Computed values

tetragonal Ca$_{2}$MgAg$_{4}$Al$_{3}$ (P$\bar{4}$m2) | PET-MAD-S 1.6 (machine-learned potential) | G$_{Hill}$: 16.57 GPa | VRH Young's modulus: 45.50 GPa | elastic stiffness constant C$_{11}$: 76.39 GPa | elastic stiffness constant C$_{12}$: 42.56 GPa | elastic stiffness constant C$_{13}$: 57.53 GPa | elastic stiffness constant C$_{33}$: 74.72 GPa
GaAl4As5 (I-4m2), +2% uniaxial strain along [110] | B3PW91 | theoretical smallest direct gap: 2.428 eV